Calculated properties

Within r²SCAN, Sn-119 Moessbauer spectrometry of Al2Ru3Sn (P4/mmm) is found to have a Sn IS vs. CaSnO3 or SnO2 of 1.09 mm/s, a Sn quadrupole splitting of 0.16 mm/s, a zz component of the Sn electric-field-gradient tensor in its principal axis system of -1.97 ×10²¹ V/m² and an EFG asymmetry (Sn) of 0.00.

Within r²SCAN, Sn-119 Moessbauer spectrometry of SnY (Pnma) is found to have a Sn IS vs. CaSnO3 or SnO2 of 1.87 mm/s, a Sn quadrupole splitting of 1.15 mm/s, a zz component of the Sn electric-field-gradient tensor in its principal axis system of -13.9 ×10²¹ V/m² and an EFG asymmetry (Sn) of 0.15.

Sn-119 Moessbauer spectrometry of AuBi2Ca3Sn3 (P-62m) was studied in r²SCAN+rVV10, where its Sn IS vs. CaSnO3 or SnO2 equals 2.49 mm/s, its Sn quadrupole splitting equals -0.83 mm/s, its zz component of the Sn electric-field-gradient tensor in its principal axis system equals 8.93 ×10²¹ V/m² and its EFG asymmetry (Sn) equals 0.86.

Sn-119 Moessbauer spectrometry of Br6NaScSn (P-31c) was studied in r²SCAN+rVV10, where its Sn IS vs. CaSnO3 or SnO2 equals 4.21 mm/s, its Sn quadrupole splitting equals -0.03 mm/s, its zz component of the Sn electric-field-gradient tensor in its principal axis system equals 0.33 ×10²¹ V/m² and its EFG asymmetry (Sn) equals 0.00.